First-principles data

Within WC, gray antimony (Sb) (biaxially strained by +2% in the (10-10) plane, cell otherwise fixed) (remark: doubtful) is found to have a near-Fermi-level density of states (DOS, window half-width ≈ 0.2 eV) of 0.070 states/eV per atom. Within PBEsol, tetragonal ZrVSi2 in P4/mmm, No. 123 is found to have a near-Fermi-level density of states (DOS, window half-width ≈ 0.2 eV) of 0.753 states/eV per atom, a Fermi velocity averaged over the Fermi surface of 2.941 10⁵ m/s, a G_VRH of 36.39 GPa, an aggregate Young's modulus Y (VRH) of 99.60 GPa, an elastic stiffness constant C11 of 175.0 GPa and an elastic stiffness constant C12 of 167.9 GPa. Within PBE, B2 MgAu in Pm-3m (-2.4% uniaxial strain along [001]) is found to have a near-Fermi-level density of states (DOS, window half-width ≈ 0.2 eV) of 0.273 states/eV per atom, a Fermi velocity averaged over the Fermi surface of 13.12 10⁵ m/s, a direction-averaged Drude plasma frequency of 8.859 eV, a Drude plasma frequency for light polarized in the basal plane of 8.878 eV, a Drude plasma energy ħω_p along the c axis of 8.820 eV and a product of resistivity and electron mean free path, averaged over directions of 8.651 10⁻¹⁶ Ω m². TaVC2 in P-3m1 (on the lattice of MoVC2) was studied in LDA+SOC, where its near-Fermi-level density of states (DOS, window half-width ≈ 0.2 eV) equals 0.639 states/eV per atom and its Fermi velocity averaged over the Fermi surface equals 3.484 10⁵ m/s. Within PBE, cubic CoCuAl2 in Fm-3m, No. 225 is found to have a near-Fermi-level density of states (DOS, window half-width ≈ 0.2 eV) of 0.538 states/eV per atom and a Fermi velocity averaged over the Fermi surface of 5.348 10⁵ m/s. CsCl-type CoAl was studied in PBEsol, where its near-Fermi-level density of states (DOS, window half-width ≈ 0.2 eV) equals 0.402 states/eV per atom, its direction-averaged Drude plasma frequency equals 4.037 eV and its product of resistivity and electron mean free path, averaged over directions equals 16.84 10⁻¹⁶ Ω m². trigonal CaSn2Sb2 in P-3m1, No. 164 was studied in rev-vdW-DF2, where its near-Fermi-level density of states (DOS, window half-width ≈ 0.2 eV) equals 0.576 states/eV per atom. Within r²SCAN+rVV10, tetragonal LiCd2P2 in I4/mmm, No. 139 is found to have a near-Fermi-level density of states (DOS, window half-width ≈ 0.2 eV) of 0.367 states/eV per atom.